Calculated properties

According to PBE, a Sn₂Ag₂Sr(100) slab (space group I4/mmm, #139) (4.6 Å film) has a surface energy of 0.62 J/m².
At the MEAM (force field) level, the (110) surface of AlN (space group Fm-3m) (22.9 Å film) shows a surface energy of 2.70 J/m².
According to PBEsol, a bcc indium(111) slab (18.7 Å film) (remark: doubtful: it includes the strain energy of another functional's geometry) has a surface energy of 0.38 J/m². Experiment gives In (I4/mmm) a mean surface energy of 0.63 J/m² (generally measured just below the melting point).
According to PBEsol, a Sn₄CuAu₃(100) slab (space group C2/m, #12) (10.8 Å film) has a surface energy of 1.02 J/m².
According to PET-MAD-S 1.6 (machine-learned potential), an AlInPAs(11-20) slab (space group R3m, #160) (4.1 Å film) has a surface energy of 0.56 J/m².
At the PET-OMat-S (machine-learned potential) level, a CdCoIrSi(110) slab (space group P4mm, #99) (6.0 Å film) shows a surface energy of 1.47 J/m².
At the PBE level, a TaSiC₂(11-20) slab (space group R3m, #160) (8.0 Å film) (remark: doubtful: it includes the strain energy of another functional's geometry) shows a surface energy of 1.91 J/m².
According to PBEsol, the (11-20) surface of TlBiSe2 (space group R-3m) (6.5 Å film) (remark: doubtful: it includes the strain energy of another functional's geometry) has a surface energy of 0.56 J/m².
At the PBEsol level, a marcasite-type ruthenium diphosphide(100) slab (10.2 Å film) shows a surface energy of 2.75 J/m².
At the SevenNet-0 (machine-learned potential) level, an ordered InP₀.₅Sb₀.₅(11-20) slab (space group R3m, #160) (6.6 Å film) shows a surface energy of 0.34 J/m².
According to r2SCAN, the (001) surface of α-CsReO4 (space group I41/amd) (14.7 Å film) has a surface energy of 0.15 J/m².
At the PET-OMAD-S (machine-learned potential) level, a Ga₃PAs₂(010) slab (space group Imm2, #44) (18.0 Å film) shows a surface energy of 0.66 J/m².
At the PBE level, the (100) surface of RhCuAl4 (space group I422) (9.0 Å film) (remark: doubtful) shows a surface energy of 1.58 J/m².
According to LDA, a rutile-type silicon dioxide(001) slab (6.7 Å film) (remark: doubtful: it includes the strain energy of another functional's geometry) has a surface energy of 3.29 J/m². When SiO2 (amorphous) is measured, the mean surface energy is 0.259 J/m² (296 K, surface in air, HF solution calorimetry).
At the LDA level, a MoCaS₂Cl(100) slab (space group I-4m2, #119) (7.6 Å film) shows a surface energy of 0.40 J/m².
At the r2SCAN level, a γ''-iron mononitride(110) slab (7.5 Å film) (remark: doubtful: it includes the strain energy of another functional's geometry) shows a surface energy of 1.78 J/m².